We ran B2GP-PLYP-D3(BJ)//ωB97X-D3(BJ) on gaseous Ru(allyl) (name: (allyl)ruthenium) (remark: not checked against measurements; lacks the spin-orbit correction) and found that its electron affinity (vertical) is 0.33 eV.
When gaseous Co(CO)4 (name: tetracarbonylcobalt) is calculated with ωB97M-V//ωB97X-D3(BJ) (remark: not checked against measurements; the double hybrid and the other functionals disagree), the electron affinity (vertical) is 1.66 eV, the electron affinity (adiabatic) is 2.27 eV and the anion VDE is 2.92 eV.
We ran ωB97M-V//ωB97X-D3(BJ) on gaseous WF2Cl4 (name: tetrachlorodifluorotungsten) (remark: not checked against measurements; far from the other functionals) and found that its electron affinity (vertical) is 4.19 eV, its electron affinity (adiabatic) is 4.44 eV and its anion VDE is 4.66 eV.
When gaseous CuI2 (name: copper diiodide) is calculated with r2SCAN-D4//ωB97X-D3(BJ) (remark: not checked against measurements; the double hybrid and the other functionals disagree; probably a little low, as the bonds to iodine come out too short), the electron affinity (vertical) is 3.54 eV and the anion VDE is 3.61 eV.
We ran B2GP-PLYP-D3(BJ)//ωB97X-D3(BJ) on gaseous RuF2(NH2) (name: amidodifluororuthenium) (remark: not checked against measurements; a ground state's spin is unsure) and found that its electron affinity (vertical) is 1.40 eV and its electron affinity (adiabatic) is 2.00 eV.
We ran PBE0-D3(BJ)//ωB97X-D3(BJ) on gaseous CoBr(CO)3 (name: bromotricarbonylcobalt) (remark: not checked against measurements; the double hybrid and the other functionals disagree; a ground state's spin is unsure) and found that its electron affinity (vertical) is 1.39 eV.
When gaseous Ni(acac)2 (name: bis(acetylacetonato)nickel) is calculated with r2SCAN-D4//ωB97X-D3(BJ) (remark: not checked against measurements; the double hybrid and the other functionals disagree; a ground state's spin is unsure), the electron affinity (vertical) is 0.63 eV and the electron affinity (adiabatic) is 0.81 eV.
When gaseous RuOCl (name: chlorooxoruthenium) is calculated with B2GP-PLYP-D3(BJ)//ωB97X-D3(BJ) (remark: not checked against measurements; a ground state's spin is unsure; spin-contaminated; an electronic state is unsure), the electron affinity (vertical) is 1.87 eV.
When gaseous ZrI (name: zirconium monoiodide) is calculated with ωB97M-V//ωB97X-D3(BJ) (remark: not checked against measurements; a ground state's spin is unsure; probably a little low, as the bonds to iodine come out too short), the electron affinity (vertical) is 1.15 eV.
When gaseous CaI2 (name: calcium diiodide) is calculated with PBE0-D3(BJ)//ωB97X-D3(BJ) (remark: not checked against measurements; probably a little low, as the bonds to iodine come out too short), the electron affinity (vertical) is 1.06 eV and the anion VDE is 1.49 eV.
When gaseous NiO (name: nickel monoxide) is calculated with PBE0-D3(BJ)//ωB97X-D3(BJ) (remark: not checked against measurements), the electron affinity (vertical) is 1.44 eV.
When gaseous Co(SiH3) (name: (silyl)cobalt) is calculated with B2GP-PLYP-D3(BJ)//ωB97X-D3(BJ) (remark: not checked against measurements; the double hybrid and the other functionals disagree; an electronic state is unsure), the electron affinity (vertical) is -0.06 eV.